Task: estimate the HSE06 on r2SCAN+rVV10 geometries result for the P21/c monoclinic phase of HfO<sub>2</sub> with Al dopants at 12.5% of cation sites and charge-neutralizing O vacancies at 3.12% of sites (clamped to the polar phase's (001) plane at +2% biaxial strain, in its own lowest orientation, one quasi-random Hf28Al4O62 cell) (remark: not checked against measurements; a more distorted form of the stress-free polar phase is lower).
Answer: highest filled level relative to the polar Pca21 film's (aligned at the anions) 0.09 eV and lowest empty level relative to the polar Pca21 film's (aligned at the anions) -0.02 eV

Task: estimate the HSE06 on r2SCAN+rVV10 geometries result for polar orthorhombic ZrO<sub>2</sub> (S.G. 29, Pca21), 3.12% O site vacancies, uncompensated (clamped to the polar phase's (111) plane at -2% biaxial strain, in its own lowest orientation, Zr32O62 cell) (remark: not checked against measurements).
Answer: highest filled level relative to the polar Pca21 film's (aligned at the anions) 0.00 eV and lowest empty level relative to the polar Pca21 film's (aligned at the anions) 0.00 eV

Q: What does HSE06 on r2SCAN+rVV10 geometries give for tetragonal (P42/nmc) ZrO2 with Nd on 6.25% of the cation sites and compensating vacancies on 1.56% of the O sites (clamped to the polar phase's (001) plane at +2% biaxial strain, in its own lowest orientation, one quasi-random Zr30Nd2O63 cell) (remark: not checked against measurements; the tetragonal cell is distorted, and is tetragonal only on average; 4f levels left out)?
A: The highest filled level relative to the polar Pca21 film's (aligned at the anions) is -0.01 eV and the lowest empty level relative to the polar Pca21 film's (aligned at the anions) is 0.57 eV.

Q: What does HSE06 on r2SCAN+rVV10 geometries give for polar orthorhombic (Pca21) Hf<sub>0.5</sub>Zr<sub>0.5</sub>O<sub>2</sub> with Ba on 6.25% of the cation sites and compensating vacancies on 3.12% of the O sites (clamped to the polar phase's (001) plane at 0% biaxial strain, in its own lowest orientation, one quasi-random Hf15Zr15Ba2O62 cell) (remark: not checked against measurements)?
A: The highest filled level relative to the polar Pca21 film's (aligned at the anions) is 0.00 eV and the lowest empty level relative to the polar Pca21 film's (aligned at the anions) is 0.00 eV.

Q: What does HSE06 on r2SCAN+rVV10 geometries give for antipolar orthorhombic (Pbca) HfO2 with La on 6.25% of the cation sites and compensating vacancies on 1.56% of the O sites (clamped to the polar phase's (111) plane at 0% biaxial strain, in its own lowest orientation, one quasi-random Hf30La2O63 cell) (remark: not checked against measurements)?
A: The highest filled level relative to the polar Pca21 film's (aligned at the anions) is -0.04 eV and the lowest empty level relative to the polar Pca21 film's (aligned at the anions) is 0.10 eV.

Task: estimate the HSE06 on r2SCAN+rVV10 geometries result for the P21/c monoclinic phase of Hf<sub>0.5</sub>Zr<sub>0.5</sub>O<sub>2</sub> with Er dopants at 6.25% of cation sites and charge-neutralizing O vacancies at 1.56% of sites (clamped to the polar phase's (001) plane at 0% biaxial strain, in its own lowest orientation, one quasi-random Hf15Zr15Er2O63 cell) (remark: not checked against measurements; 4f levels left out).
Answer: highest filled level relative to the polar Pca21 film's (aligned at the anions) -0.06 eV and lowest empty level relative to the polar Pca21 film's (aligned at the anions) 0.31 eV

Task: estimate the HSE06 on r2SCAN+rVV10 geometries result for the antipolar Pbca phase of HfO<sub>2</sub> with Ba substituted on 6.25% of the cation sites and 3.12% of the O sites vacant for charge compensation (clamped to the polar phase's (001) plane at +2% biaxial strain, in its own lowest orientation, one quasi-random Hf30Ba2O62 cell) (remark: not checked against measurements).
Answer: highest filled level relative to the polar Pca21 film's (aligned at the anions) -0.11 eV and lowest empty level relative to the polar Pca21 film's (aligned at the anions) 0.29 eV

Task: estimate the HSE06 on r2SCAN+rVV10 geometries result for polar orthorhombic (Pca21) HfO2 with In on 6.25% of the cation sites and compensating vacancies on 1.56% of the O sites (clamped to the polar phase's (111) plane at -2% biaxial strain, in its own lowest orientation, one quasi-random Hf30In2O63 cell) (remark: not checked against measurements).
Answer: highest filled level relative to the polar Pca21 film's (aligned at the anions) 0.00 eV and lowest empty level relative to the polar Pca21 film's (aligned at the anions) -0.01 eV

Q: What does HSE06 on r2SCAN+rVV10 geometries give for the polar Pca2₁ phase of Hf<sub>0.5</sub>Zr<sub>0.5</sub>O<sub>2</sub> with 12.5 cat.% Ti (clamped to the polar phase's (111) plane at 0% biaxial strain, in its own lowest orientation, one quasi-random Hf14Zr14Ti4O64 cell) (remark: not checked against measurements)?
A: The highest filled level relative to the polar Pca21 film's (aligned at the anions) is 0.00 eV and the lowest empty level relative to the polar Pca21 film's (aligned at the anions) is 0.00 eV.

Q: What does HSE06 on r2SCAN+rVV10 geometries give for the antipolar Pbca phase of ZrO<sub>2</sub> with Er substituted on 6.25% of the cation sites and 1.56% of the O sites vacant for charge compensation (clamped to the polar phase's (111) plane at -2% biaxial strain, in its own lowest orientation, one quasi-random Zr30Er2O63 cell) (remark: not checked against measurements; 4f levels left out)?
A: The highest filled level relative to the polar Pca21 film's (aligned at the anions) is -0.09 eV and the lowest empty level relative to the polar Pca21 film's (aligned at the anions) is -0.10 eV.

Q: What does HSE06 on r2SCAN+rVV10 geometries give for tetragonal (P42/nmc) Hf0.5Zr0.5O2 with Mg on 6.25% of the cation sites and compensating vacancies on 3.12% of the O sites (clamped to the polar phase's (001) plane at -2% biaxial strain, in its own lowest orientation, one quasi-random Hf15Zr15Mg2O62 cell) (remark: not checked against measurements)?
A: The highest filled level relative to the polar Pca21 film's (aligned at the anions) is -0.10 eV and the lowest empty level relative to the polar Pca21 film's (aligned at the anions) is 0.18 eV.

Q: What does HSE06 on r2SCAN+rVV10 geometries give for polar orthorhombic (Pca21) Hf<sub>0.5</sub>Zr<sub>0.5</sub>O<sub>2</sub> with Sr on 6.25% of the cation sites and compensating vacancies on 3.12% of the O sites (clamped to the polar phase's (111) plane at 0% biaxial strain, in its own lowest orientation, one quasi-random Hf15Zr15Sr2O62 cell) (remark: not checked against measurements)?
A: The highest filled level relative to the polar Pca21 film's (aligned at the anions) is 0.00 eV and the lowest empty level relative to the polar Pca21 film's (aligned at the anions) is 0.00 eV.

Task: estimate the HSE06 on r2SCAN+rVV10 geometries result for antipolar Pbca-Hf<sub>0.5</sub>Zr<sub>0.5</sub>O<sub>2</sub> with 6.25% of the host cations replaced by tin (clamped to the polar phase's (111) plane at +2% biaxial strain, in its own lowest orientation, one quasi-random Hf15Zr15Sn2O64 cell) (remark: not checked against measurements).
Answer: highest filled level relative to the polar Pca21 film's (aligned at the anions) -0.05 eV and lowest empty level relative to the polar Pca21 film's (aligned at the anions) -0.25 eV

Q: What does HSE06 on r2SCAN+rVV10 geometries give for monoclinic P21/c ZrO<sub>2</sub> doped with 6.25% Ce on the cation sites (clamped to the polar phase's (111) plane at +1% biaxial strain, in its own lowest orientation, one quasi-random Zr30Ce2O64 cell) (remark: not checked against measurements)?
A: The highest filled level relative to the polar Pca21 film's (aligned at the anions) is -0.18 eV and the lowest empty level relative to the polar Pca21 film's (aligned at the anions) is 0.15 eV.

Q: What does HSE06 on r2SCAN+rVV10 geometries give for centrosymmetric orthorhombic Hf<sub>0.5</sub>Zr<sub>0.5</sub>O<sub>2</sub> (Pbcn) (clamped to the polar phase's (011) plane at +2% biaxial strain, in its own lowest orientation, one quasi-random Hf16Zr16O64 cell) (remark: not checked against measurements)?
A: The highest filled level relative to the polar Pca21 film's (aligned at the anions) is -0.34 eV and the lowest empty level relative to the polar Pca21 film's (aligned at the anions) is 0.12 eV.